First-principles data

formula & space group & case & theory & remark & result \\
\hline
wurtzite beryllium telluride & - & - & PET-MAD-S 1.6+D3(BJ) (machine-learned potential) & - & elastic stiffness constant C44 30.18 GPa; Poisson's ratio (Voigt–Reuss–Hill average) 0.232; polycrystalline P-wave velocity 4.571 km/s; v_t (polycrystal) 2.701 km/s; elastic Debye temperature θ_D 316.7 K \\
MnCoAlSi & F4̄3m, No. 216 & -0.75% [111] uniaxial strain & vdW-DF-C09 & doubtful & density of states within about 0.2 eV of the Fermi energy 0.745 states/eV per atom \\
Ba₂SrTi₃O₉ & Cmmm, No. 65 & under an applied pressure of 10 GPa & PBEsol & - & theoretical minimum direct band gap 1.982 eV \\
Fe₅Co₈C₄ & Cmmm, No. 65 & - & PBE & - & volume per atom 9.7 A^3/atom \\